DFT results

Q: What does transition-state theory on r²SCAN+rVV10 give for the reaction [C6H6N]* + Ru(EtCp)2 → EtCp* + [C6H6N]Ru(EtCp) (Ru(EtCp)2 = bis(ethylcyclopentadienyl)ruthenium) at a full inhibitor layer of aniline (bound by aniline + OH* → C6H6N* + H2O; 4.6 per nm²), less one molecule per cell, on hydroxylated m-HfO2(-111) (2.3 terminal OH/nm², 2.3 bridging OH/nm²) (1.31 nm² surface unit cell, gas-phase pressure of 10 Pa) (remark: not checked against measurements; from a constrained structure, not a true saddle; with estimated vibrations)?
A: The base-10 logarithm of the Arrhenius A factor for reaction from the adsorbed precursor state in s⁻¹ at 250 °C is 13.2 and the log10 of the surface reaction rate constant relative to the adsorbed state, k in s⁻¹, T = 250 °C is -47.9.

Q: What does transition-state theory on r²SCAN+rVV10 give for the reaction AlCl3 → AlCl2* + Cl* at a full inhibitor layer of butanethiol (bound by BuSH → C4H9S* + ½ H2; 6.1 per nm²), less one molecule per cell, on bare W(110) (1.48 nm² cell, gas at 10 Pa) (remark: not checked against measurements; from a constrained structure, not a true saddle; the inhibitors move aside, over an unknown barrier; the rate leaves out the wait in a deeper state, so may be far too fast; the reference layer relaxed to a lower form; the top may be a constrained point on the way into the layer; with estimated vibrations)?
A: The base-10 logarithm of the Arrhenius A factor for reaction from the adsorbed precursor state in s⁻¹ at 250 °C is 12.1 and the log10 of the surface reaction rate constant relative to the adsorbed state, k in s⁻¹, T = 250 °C is 3.5.

Task: estimate the transition-state theory on r²SCAN+rVV10 result for the reaction [C6H6N]* + MoCl5 → Cl* + [C6H6N]MoCl4 at a full inhibitor layer of aniline (bound by aniline + OH* → C6H6N* + H2O; 3.3 per nm²), less one molecule per cell, on hydroxylated hexagonal La2O3(0001), with 10.0 OH per nm² (1.20 nm² cell, gas at 10 Pa) (remark: not checked against measurements; the adsorbed precursor is ionized, so this holds only at about one per cell; the slab has a lower form; the surface has many forms, and lower ones may exist; with estimated vibrations).
Answer: base-10 logarithm of the Arrhenius A factor for reaction from the adsorbed precursor state in s⁻¹ at 400 °C 11.2 and log10 of the surface reaction rate constant relative to the adsorbed state, k in s⁻¹, T = 400 °C 9.4

Q: What does transition-state theory on r²SCAN+rVV10 give for the reaction O-H* + Ru(PhEt)(Et-chd) → O-Ru(PhEt)(Et-chd·H)* (Ru(PhEt)(Et-chd) = (1-ethyl-1,4-cyclohexadiene)(ethylbenzene)ruthenium) on amorphous WO3 with an OH density of 4.1 nm⁻², as a model of native W oxide (1.46 nm² surface unit cell, gas-phase pressure of 10 Pa) (remark: this method missed its lab check on sticking probabilities; a higher saddle may lie on the way; a lower path may exist; an electron probably moves on adsorption; an upper limit; crowded by its periodic images; one patch of a glass that a learned potential made; the adsorbed molecule is an ion; with estimated vibrations)?
A: The base-10 logarithm of the Arrhenius A factor for reaction from the adsorbed precursor state in s⁻¹ at 250 °C is 12.1 and the log10 of the surface reaction rate constant relative to the adsorbed state, k in s⁻¹, T = 250 °C is 0.6.

Task: estimate the transition-state theory on r²SCAN+rVV10 result for the reaction Ru(tmm)(CO)3 → Ru(tmm)(CO)2* + CO (Ru(tmm)(CO)3 = tricarbonyl(trimethylenemethane)ruthenium) at a full inhibitor layer of butanethiol (bound by BuSH → C4H9S* + H*; 0.7 per nm²) on dried amorphous SiO2, with strained, exposed Si and 1.4 free OH per nm² (1.45 nm² cell, gas at 10 Pa) (remark: not checked against measurements; an unconfirmed saddle; one patch of a glass that a learned potential made; the slab has a lower form; with estimated vibrations).
Answer: base-10 logarithm of the Arrhenius A factor for reaction from the adsorbed precursor state in s⁻¹ at 250 °C 12.6

Task: estimate the transition-state theory on r²SCAN+rVV10 result for the reaction [C5H4N]* + Ru(tmm)(CO)3 → [C5H4N]Ru(tmm)(CO)2* + CO (Ru(tmm)(CO)3 = tricarbonyl(trimethylenemethane)ruthenium) at a full inhibitor layer of pyridine (bound by pyridine → C5H4N* + ½ H2; 4.7 per nm²) on bare copper(111) (1.48 nm² surface unit cell, gas-phase pressure of 10 Pa) (remark: not checked against measurements; from a constrained structure, not a true saddle; with estimated vibrations).
Answer: base-10 logarithm of the Arrhenius A factor for reaction from the adsorbed precursor state in s⁻¹ at 250 °C 12.6, log10 of the surface reaction rate constant relative to the adsorbed state, k in s⁻¹, T = 250 °C -21.0 and log10 of the reaction probability per surface collision at 250 °C -34.8

Q: What does transition-state theory on r²SCAN+rVV10 give for the reaction Ru(dmbd)(CO)2* + H2 → RuH(CO)2(dmbd·H)* on wurtzite CoO(0001) with 5.7 bridging OH per nm² (a model of cobalt's native oxide), carrying the product of Ru(dmbd)(CO)3 → Ru(dmbd)(CO)2* + CO (1.40 nm² surface unit cell, gas-phase pressure of 10 Pa) (remark: not checked against measurements)?
A: The base-10 logarithm of the Arrhenius A factor for reaction from the adsorbed precursor state in s⁻¹ at 250 °C is 10.5 and the log10 of the surface reaction rate constant relative to the adsorbed state, k in s⁻¹, T = 250 °C is -3.0.

Task: estimate the transition-state theory on r²SCAN+rVV10 result for the reaction Hf(NMe2)4 → Hf(NMe2)3* + NMe2* (Hf(NMe2)4 = tetrakis(dimethylamido)hafnium) at a full inhibitor layer of butanethiol (bound by BuSH → C4H9S* + ½ H2; 7.0 per nm²), less one molecule per cell, on bare rhodium(111) (0.99 nm² surface unit cell, gas-phase pressure of 10 Pa) (remark: not checked against measurements; a surface atom is drawn up, over an unknown barrier; from a constrained structure, not a true saddle; r2SCAN+rVV10's magnetism here may be an artefact; the reference layer relaxed to a lower form; with estimated vibrations).
Answer: base-10 logarithm of the Arrhenius A factor for reaction from the adsorbed precursor state in s⁻¹ at 250 °C 8.5 and log10 of the surface reaction rate constant relative to the adsorbed state, k in s⁻¹, T = 250 °C -47.7